DFT results

- intermetallic Sc₄PdPt₃Zn₂ (Cm): r²SCAN mean density of states in a window of roughly ±0.4 eV centred on E_F 0.598 states/eV per atom, maximum zone-centre phonon frequency ω_max of the modelled cell 267.8 1/cm, energy relative to the composition-weighted average of Sc₂Pd₂Zn and Sc₂Pt₂Zn in their Immm forms -4.387 meV atom⁻¹
- Mg3Pd6Ag2Au (C2/m), -0.8% biaxial strain in the (001) plane: HSE06 mean density of states in a window of roughly ±0.4 eV centred on E_F 0.212 states/eV per atom, energy relative to the unstrained structure 1.544 meV atom⁻¹, avg. in-plane stress (+ = tension) -1.947 GPa